First-principles data

Calculations on Mg2Cd5Te7 (space group No. 160) (-2.4% uniaxial strain along [0001], other dimensions held) with PET-OMat-S (machine-learned potential) yield an energy difference ΔE with respect to the unstrained lattice of 3.748 meV per atom and a uniaxial stress (tension positive) of -1.414 GPa. Calculations on Ni3PdB2 (space group No. 42) with MACE-MPA-0 (machine-learned potential) yield a frequency of the lowest Γ-point optical mode (negative values denote imaginary frequencies) of -81.97 cm^-1. With LDA, we obtain for FeCuBa2O3S (space group No. 129) a DOS within ~0.4 eV of EF of 0.408 states/eV per atom, a spin polarization ratio near the Fermi energy of -62.42 % and a largest local magnetic moment (spin contribution) of 3.476 μB. With PBEsol, we obtain for In4Cu3Ni5 (space group No. 156) a formation energy from the elements of -0.05 eV per atom. With r2SCAN, we obtain for AlCu4 (space group No. 87) a theoretical VBM–CBM gap of 0.00 eV. With mTASK, we obtain for GaMn2AgSe4 (space group No. 121) (on the lattice of AgZn2GaSe4) a theoretical VBM–CBM gap of 1.79 eV. Calculations on Ni4Co5Al (space group No. 156) with r2SCAN yield a ρ of 8.463 g/cm3, an avg. NN distance rNN of 2.440 Å, a cell parameter a of 2.517 Å, a c lattice constant of 19.91 Å and an average of the 12 shortest interatomic distances from the Al site of 2.492 Å. With PET-OMAD-S (machine-learned potential), we obtain for Rh5Hf (space group No. 65) (-0.5% biaxial strain in the (001) plane) an energy difference ΔE with respect to the unstrained lattice of 0.827 meV per atom and a ⟨σ∥⟩ (tension positive) of -1.851 GPa. With PBEsol, we obtain for Ga2Ca3O6 (space group No. 139) a median optical transition energy of 8.161 eV. Calculations on Sn2Al2O7 (space group No. 15) with SevenNet-l3i5 (machine-learned potential) yield a volume per atom of 13.4 Å³ per atom. With PBEsol, we obtain for Al2SnSe (space group I-42d) a volume per atom of 26.7 Å³ per atom. Calculations on YbRuS3 (space group Pnma) with SevenNet-0 (machine-learned potential) (remark: doubtful: it relaxed to a cell whose proportions differ from the given one's by over 8%) yield a formation energy from the elements of -0.99 eV per atom. Calculations on YCa3NP2 (space group No. 71) with r2SCAN yield a longest N bond length in the first coordination shell of 2.550 Å. With r2SCAN, we obtain for stillwellite-type lead borophosphate (+2.4% biaxial strain in the (10-10) plane, other dimensions held) an avg. NN distance rNN of 1.628 Å, a minimum first-shell coordination distance d_min of P of 1.507 Å and a longest P bond length in the first coordination shell of 1.592 Å. Calculations on Ta2Ni (space group I4/mmm) with r2SCAN yield a ρ of 15.04 g/cm3, an avg. NN distance rNN of 2.691 Å, a cell parameter a of 2.790 Å, a c lattice constant of 11.93 Å and an average of the 12 shortest interatomic distances from the Ni site of 2.724 Å. Calculations on Ni3Pt2Co3 (space group No. 166) with r²SCAN+rVV10 (remark: doubtful: it includes the strain energy of another functional's geometry) yield a formation energy from the elements of 0.00 eV per atom. With WC, we obtain for PdPt2CoSi4 (space group No. 6) (remark: doubtful: it includes the strain energy of another functional's geometry) a formation energy from the elements of -0.66 eV per atom. Calculations on PdPtFe5Mn (space group No. 38) with PBEsol+DMFT yield a largest persistent d-electron local moment in the paramagnet of 3.499 μB and a max. d-shell μ_inst of 3.674 μB. Calculations on PbHg4SeTe4 (space group Imm2) with HSE06 yield a volume per atom of 36.4 Å³ per atom. Calculations on Ag4Sb (space group No. 12) with PBEsol yield a theoretical VBM–CBM gap of 0.00 eV. With PBEsol, we obtain for Cu2Mg2CsAs3 (space group No. 47) a DOS within ~0.2 eV of EF of 0.444 states/eV per atom. Calculations on Cd3HfRh8 (space group P3m1) with r²SCAN+rVV10+SOC yield a DOS within ~0.4 eV of EF of 0.703 states/eV per atom. Calculations on In6AsP5 (space group P31m) (+3% shear strain between [11-20] and [1-100]) with HSE06 yield an avg. NN distance rNN of 2.554 Å, a minimum first-shell coordination distance d_min of P of 2.540 Å and a longest P bond length in the first coordination shell of 2.570 Å. Calculations on Al3CrHg2O8 (space group No. 166) with M06-SX yield a largest local magnetic moment (spin contribution) of 3.026 μB. Calculations on TaCd2N3 (space group No. 12) (+2.4% uniaxial strain along [100], other dimensions held) with r2SCAN yield an electron effective mass m* of 0.29 mₑ. Calculations on PtNiSi2 (space group No. 26) with PBEsol yield a bulk modulus K of 191 GPa. Calculations on ZnSnPb5Se7 (space group No. 160) (+2% uniaxial strain along [0001]) with PET-OMAD-S (machine-learned potential) yield an energy difference ΔE with respect to the unstrained lattice of 1.324 meV per atom and a uniaxial stress (tension positive) of 0.826 GPa. With PBEsol, we obtain for Cu2Pt3Ir2 (space group No. 160) a ρ of 18.82 g/cm3, an avg. NN distance rNN of 2.620 Å, a cell parameter a of 2.718 Å, a c lattice constant of 45.39 Å and an average of the 12 shortest interatomic distances from the Ir site of 2.707 Å. Calculations on Ag2ZnSiTe4 (space group I-42m) with HSE06 yield a theoretical minimum direct band gap of 0.919 eV. Calculations on RuScC2 (space group No. 129) with PET-OMat-S (machine-learned potential) yield a Voigt–Reuss–Hill shear modulus of 61.56 GPa, a Young's modulus (Voigt–Reuss–Hill average) of 167.5 GPa, a c11 of 291.8 GPa, a c12 of 130.3 GPa, a c13 of 145.4 GPa and a c33 of 403.4 GPa. Calculations on Cu2B2SSe3 (space group No. 5) (C2 order with 42% unlike pairs) with HSE06 yield a ΔE relative to the C2 ordered structure (50% unlike pairs) of 6.232 meV per atom. Calculations on In3Ga5N5As3 (space group Pmm2) with LAK yield a DOS within ~0.4 eV of EF of 0.059 states/eV per atom.